DFT-r2SCAN run on Cu2Ca3O5 [Immm], T = 300 K finished: cubic forces at classical thermal displacements percent of harmonic = 16, four phonon percent of heat carrying phonons scattering = 11, tunnelling percent of conductivity = 7
DFT-r2SCAN run on La4NS3Cl3 [P63mc] finished: strongest Raman line = 138 cm-1, strongest Raman line percent of area = 13, strongest Raman line efficiency = 160 ×10⁻⁹ per cm per sr, total Raman efficiency = 1200 ×10⁻⁹ per cm per sr, mean electronic permittivity = 5.17